DFT results

Task: estimate the r²SCAN+U result for CsK2V3F12 [P-1].
Answer: electrons per atom (filled shells, F 2p) 5.7 and band centre from the valence band top (filled shells, F 2p) -4.73 eV

Task: estimate the r²SCAN+rVV10 result for Rb3CeAc2Te6 [C2/m].
Answer: electrons per atom (filled shells, Rb 4p) 6.0, band centre from the valence band top (filled shells, Rb 4p) -11.41 eV, electrons per atom (filled shells, Ce 5d) 1.7, electrons per atom (filled shells, Ce 4f) 1.2, band centre from the valence band top (filled shells, Ce 4f) -0.13 eV and electrons per atom (filled shells, Ac 6d) 1.8

Task: estimate the r²SCAN+rVV10 result for NaCeSe2 [R-3m].
Answer: electrons per atom (filled shells, Ce 5d) 1.7, electrons per atom (filled shells, Ce 4f) 1.2, band centre from the valence band top (filled shells, Ce 4f) -0.27 eV, electrons per atom (filled shells, Se 4p) 4.8 and band centre from the valence band top (filled shells, Se 4p) -2.76 eV

Q: What does r2SCAN give for GaZnRhBa [R3m, No. 160]?
A: The electrons per atom (filled shells, Ba 5p) is 6.0, the band centre from the Fermi level (filled shells, Ba 5p) is -14.09 eV, the electrons per atom (filled shells, Rh 4d) is 8.7, the band centre from the Fermi level (filled shells, Rh 4d) is -2.21 eV, the electrons per atom (filled shells, Zn 3d) is 10 and the band centre from the Fermi level (filled shells, Zn 3d) is -7.51 eV.

Task: estimate the r2SCAN result for SnIn2Ir2RuY3 [Amm2, No. 38].
Answer: electrons per atom (filled shells, In 5s) 1.1, band centre from the Fermi level (filled shells, In 5s) -6.02 eV, electrons per atom (filled shells, In 5p) 2.1, band centre from the Fermi level (filled shells, In 5p) -2.75 eV, electrons per atom (filled shells, Sn 5s) 1.3 and band centre from the Fermi level (filled shells, Sn 5s) -8.04 eV

Q: What does r²SCAN+rVV10 give for Cs2PbBr2F2 [I4/mmm]?
A: The electrons per atom (filled shells, Br 4p) is 5.6, the band centre from the valence band top (filled shells, Br 4p) is -1.32 eV, the electrons per atom (filled shells, F 2p) is 5.7 and the band centre from the valence band top (filled shells, F 2p) is -3.36 eV.

Q: What does r2SCAN give for MoBaN3 [C2/m, No. 12]?
A: The electrons per atom (filled shells, Ba 5p) is 5.9, the band centre from the valence band top (filled shells, Ba 5p) is -12.80 eV, the electrons per atom (filled shells, Mo 4d) is 3.9, the band centre from the valence band top (filled shells, Mo 4d) is -4.35 eV, the electrons per atom (filled shells, N 2p) is 4.0 and the band centre from the valence band top (filled shells, N 2p) is -3.66 eV.

Q: What does r²SCAN+rVV10 give for CH7N9 [P2_1/c, No. 14]?
A: The electrons per atom (filled shells, C 2p) is 1.8, the band centre from the valence band top (filled shells, C 2p) is -6.00 eV, the electrons per atom (filled shells, H 1s) is 0.5, the band centre from the valence band top (filled shells, H 1s) is -7.17 eV, the electrons per atom (filled shells, N 2p) is 3.6 and the band centre from the valence band top (filled shells, N 2p) is -4.31 eV.